DFT results

crystal & symmetry & system & theory & remark & result \\
\hline
F₆ScY & Fm3̄m, No. 225 & Ti substituting for Y, substitution level 1/4 & revPBE & - & net spin moment of the cell 1 μB; largest spin moment on one atom 0.878 μB \\
In4P3As & I-42m & Ge substituting for P (site 1 of 2), 1 in 12 & r2SCAN & doubtful & net spin moment of the cell 0.339 μB; largest spin moment on one atom 0.078 μB \\
As₂NiO₄ & P4₂/mbc, No. 135 & Zn substituting for As, substitution level 1/8 & PBEsol & - & net spin moment of the cell 7 μB; largest spin moment on one atom 1.503 μB \\
2H-CuGaO₂ & P6₃/mmc, No. 194 & neutral Cu vacancy defect, 32 atoms per supercell & PBE & doubtful & net spin moment of the cell 1 μB \\
layered LiCoO2 & R-3m & neutral F interstitial, 28-atom cell & PBEsol & - & net spin moment of the cell 1 μB; largest spin moment on one atom 0.267 μB \\
Al₄Ga₃P₇ & R3m, No. 160 & Sn substituting for P (site 4 of 7), dopant: Sn, 14.3% & PBEsol & doubtful & net spin moment of the cell 0.303 μB; largest spin moment on one atom 0.062 μB \\
CGa₂S & R3m, No. 160 & Cd substituting for Ga (3-fold site), substitution level 1/14 & rSCAN & doubtful: the moment doesn't fit the electron count, so bands are partly filled on this k-mesh & net spin moment of the cell 0.750 μB; largest spin moment on one atom 0.055 μB \\
AlGa₆InN₈ & Pm, No. 6 & C substituting for N (site 6 of 8), dopant: C, 12.5% & LAK & doubtful: the moment doesn't fit the electron count, so bands are partly filled on this k-mesh & net spin moment of the cell 0.618 μB; largest spin moment on one atom 0.189 μB \\
sodium molybdate & Fd3̄m, No. 227 & vanadium substituting for Mo, substitution level 1/8 & r2SCAN & - & net spin moment of the cell 1 μB; largest spin moment on one atom 0.220 μB \\
AlGaO₆Sc₂ & R3, No. 146 & neutral Al self-interstitial, 40 atoms per supercell & PBEsol & - & net spin moment of the cell 0.902 μB; largest spin moment on one atom 0.124 μB \\
AlGaNP & P3m1, No. 156 & neutral Ga vacancy defect (next to 1 N and 3 P), biaxial ε∥ = -1%, (0001) plane in the ordered lattice's basis, cell size 32 atoms & PBE0 & doubtful & net spin moment of the cell 0.500 μB; largest spin moment on one atom 0.068 μB \\
wurtzite aluminum nitride & P6₃mc, No. 186 & Zn substituting for Al, dopant: Zn, 12.5% & PBEsol & - & net spin moment of the cell 0.977 μB; largest spin moment on one atom 0.109 μB \\